{"compound": "2H-AlN", "system": "Ag(Al), charge +1, spin 3/2, about C3v symmetry, nucleus: Al with 4 N at 1.87 to 1.90 Å, 3.13 Å from the atom with the most spin, mean of 3 alike", "method": "HSE06", "²⁷Al quadrupolar coupling constant [MHz]": 5.11, "quadrupole asymmetry parameter": 0.36, "atomic spin population (Voronoi partitioning) [electrons]": 0.003, "local s-channel spin population (PAW-sphere projection) [electrons]": -0.002, "N_p↑ − N_p↓ in the atom's PAW sphere [electrons]": -0.002, "atomic d spin population ρ_d (PAW sphere) [electrons]": 0.003}
{"compound": "α-Al2O3", "space_group": "R-3c", "system": "Mo on Al's site, charge +2, spin 1/2, about C1 symmetry, nucleus: Al with 6 O at 1.84 to 1.96 Å, 3.32 Å from the atom with the most spin", "method": "r2SCAN on HSE06 geometries", "²⁷Al quadrupolar coupling constant [MHz]": -1.63, "atomic spin population (Voronoi partitioning) [electrons]": 0.005}